Calculated properties

According to DFT (PBEsol), CdGeO3 (R-3c) has a hole effective mass (harmonic mean over directions) of 1.909 mₑ, an isotropic shear modulus μ (Hill approximation) of 93.16 GPa, a Young's modulus E in the Hill approximation of 241.6 GPa, a C11 of 362.6 GPa and a C12 of 157.1 GPa.
At the DFT-LDA level, BiYO₂Te (I4mm) (remark: without LO-TO splitting) shows a highest-frequency Γ mode without LO–TO splitting of 477 cm⁻¹.
At the DFT (PBE) level, SnSi₅ (P3m1) (remark: doubtful: the gap is so narrow that the bands may be crossed or inverted) shows a calculated band gap Eg of 0.09 eV.
According to MACE-MPA-0+D3(BJ) (machine-learned potential), Zn2SO4 (P2/c) has a cell volume per atom of 14.4 Å³/atom.
According to PET-OMat-S (machine-learned potential), Pb2SSe (R-3m) (at 2 GPa) has a cell volume per atom of 27.4 Å³/atom.
At the SevenNet-0 (machine-learned potential) level, LiPd2Sn2 (P4/nmm) (remark: without LO-TO splitting) shows a highest-frequency Γ mode without LO–TO splitting of 206 cm⁻¹.
At the MACE-MPA-0 (machine-learned potential) level, Mg₂GeZn₂O₅ (R3m) shows a cell volume per atom of 13.1 Å³/atom.
At the PBE+U level, Cr₂O₃ (R3̄c) shows a maximum site-projected spin moment of 2.912 Bohr magnetons. As measured, Cr2O3 (R-3c) has an ordered moment of 2.76 μB (corundum, for Cr, extrapolated to 0 K).